1. gas-phase dissociative electron attachment e⁻ + SiMe2(OH)2 → SiMe2(OH)⁻ + OH: PBE0-D3(BJ)//ωB97X-D3(BJ) (remark: not checked against measurements) 0 K thermochemical threshold energy 4.71 eV
2. gas-phase ion-pair formation e⁻ + Cu(dmap) → Cu⁻ + dmap⁺ (rearranged) + e⁻, dmap: 1-dimethylamino-2-propoxo: B2GP-PLYP-D3(BJ)//ωB97X-D3(BJ) (remark: not checked against measurements) 0 K thermochemical threshold energy 6.84 eV